{"compound": "rhombohedral Sr₂Y₂As₃", "space_group": "R3̄m", "method": "optB86b-vdW", "formation energy [eV/atom]": -1.28}
{"compound": "Pb2Sb3O9Br", "space_group": "R-3", "method": "HSE06+D3", "formation energy [eV/atom]": -1.38}